Computed values

We ran r2SCAN on RbTiCdAs2 (Imma) and found that its volume per atom is 27.5 A^3/atom.